Co2B6O9F3(NO3) (P1); r²SCAN+U+rVV10; formation energy -2.15 eV per atom
LaO(OH) (P21/m); r²SCAN; density 5.31 g/cm³; energy above competing phases -27 meV/atom; cohesive energy 5.76 eV/atom [lab value: density = 5360 kg/m³ (monoclinic)]
LaCu5Si (C2/m); r²SCAN; density 7.42 g/cm³; energy above competing phases 58 meV/atom; cohesive energy 4.25 eV/atom; states at Fermi level 0.44 per eV per atom
CaMn4C3 (P4/mmm); r²SCAN; formation energy 0.04 eV per atom
Ti2NiB3 (Pmmm), compare: mixture; BEEF-vdW against the same mixture relaxed again; energy in BEEF-vdW above the mixture of its competing phases 17 meV per atom
HfNb3Fe3RuAl16 (P4mm); r²SCAN; formation energy -0.40 eV per atom
V(AsO3)(O2) (Cc); r²SCANh; calculated band gap 2.68 eV
BiVO4 (Ama2); r²SCAN; density 5.02 g/cm³; cohesive energy 5.02 eV/atom [lab value: BiVO4 (pucherite, Pbcn): density = 6.63 g/cm³ (calculated from unit cell, X-ray)]